Calculated properties

Crystal	Space group	Functional	Formation enthalpy [eV atom⁻¹]	observed
Mg5ZnN4	Pmmn	r2SCAN	-0.70	-
kesterite ZnAg2GeS4	-	r2SCAN	-0.49	ZnAg2GeS4 (phase not stated): formation enthalpy = -449.2 kJ/mol (298 K)